compound & system & theory & result \\
\hline
SiH3SiH2 adsorbed on Si-terminated NiSi2(111) precovered with 15.6 Ni per nm² & 1.15 nm² cell & rev-vdW-DF2 & shortest bond from adsorbate Si to surface Ni 2.32 Å; shortest bond from adsorbate H to surface Ni 1.62 Å; longest Si-H bond length within the adsorbate 1.66 Å; Si-Si bond length within the adsorbate 2.31 Å \\
SiH2CH3 adsorbed on Ni-terminated δ-Ni2Si(100) (axes b < a < c) precovered with 22.9 Ni per nm² & slab area 1.05 × 10⁻¹⁴ cm² per cell & rev-vdW-DF2 & shortest bond from adsorbate Si to surface Ni 2.24 Å; shortest bond from adsorbate H to surface Ni 1.58 Å; C-H bond length within the adsorbate 1.10 Å; C-Si bond length within the adsorbate 1.88 Å; Si-H bond length within the adsorbate 1.71 Å \\